Computed values

Q: What does r2SCAN+rVV10 give for the band of the symmetric C-H stretch of CH3 bonded to Ga (2 modes per cell) at the reacting site after the step O-H* + GaMe3 → O-GaMe2* + CH4 on hydroxylated α-cristobalite SiO<sub>2</sub>(101) (single silanols, 4.9 OH/nm²) (1.6 nm² supercell) (remark: the product may have lower forms)?
A: The mean bond distance of the stretching bonds is 1.093 Å and the longitudinal interatomic force constant (Cartesian IFC) of the bond is 30.5 eV/Å².